Computed values

r²SCAN predicts that Va_V^0 in Mo1 S2 Te2 V1 [P3m1] (24-atom simulation cell) has a density of states within about 0.4 eV of the Fermi level of 0.266 states/eV per atom, a spin polarisation near the Fermi level of 28.06 %, a net spin moment of the cell of 1.566 μB and a largest spin moment on one atom of 0.625 μB.

LDA predicts that a freestanding sheet of Se3 Te1 Ti1 W1 has a density of states within about 0.4 eV of the Fermi level of 0.608 states/eV per atom.